Calculated properties

When cubic Co2FeMg (No. 225) is calculated with PBE, the mean atomic volume is 12.3 Å3/atom.